First-principles data

We ran HISS on the O-H pair (O_{i}–H_{i}) in beta-silicon nitride in P63/m, #176 (net spin 1 μB at charge 0 and 0 μB at charge -1, in a metastable form at charge -1) (remark: one charge is never the lowest (negative U); such values missed their lab check) and found that its vertical emission energy if radiative (electron capture at charge 0) is 3.23 eV, its vertical photoionization energy (electron release from charge -1) is 6.29 eV, its vertical emission energy if radiative (hole capture at charge -1) is 0.33 eV and its vertical photoionization energy (hole release from charge 0) is 3.39 eV.

When the reaction AlI* + H* → Al* + HI* on Al-terminated Al3Ti(110) is calculated with r²SCAN+rVV10//rev-vdW-DF2 (remark: the same calculation in rev-vdW-DF2 missed its lab check; only an estimate, as no saddle converged), the activation barrier from the separately adsorbed reactants is 2.23 eV.